Rh2ZnAl in P4/mmm; AM05; volume: 13.1 Å³/atom
Sc2SbBi in P63/mmc, P = 1 GPa; vdW-DF3-opt1; volume: 25.3 Å³/atom
AuLaO2 in R-3m; PET-MAD-S 1.6 (machine-learned potential); volume: 19.3 Å³/atom
MnFeSn2 in Fm-3m; PET-OMat-S (machine-learned potential); volume: 15.5 Å³/atom